Simulation summary

Q: What does r2SCAN+rVV10 give for SiMe4 adsorbed on bare Ru(0001) (coverage 0.99 per nm², intact)?
A: The shortest H(adsorbate)-Ru(surface) bond length is 2.10 angstrom and the largest change in C-H bond length on adsorption is 0.029 angstrom.